{"formula": "Cu3Sc2(SeO3)6", "sg": "P21/c, no. 14", "xc": "HSE06", "computed band-gap energy [eV]": 3.40}
{"formula": "SmBiO4", "sg": "C2/c, no. 15", "xc": "HSE06", "remark": "4f levels left out", "computed band-gap energy [eV]": 2.26}